Computed values

Within HSE06+D3(BJ), a free-standing 2D crystal of PtNiS$_4$ [P2/m] (1 ML) is found to have a theoretical E$_g$ (direct) of 1.473 eV.

GdCoB$_2$ [Cc] was studied in HSE06, where its maximum local spin moment equals 6.910 Bohr magnetons.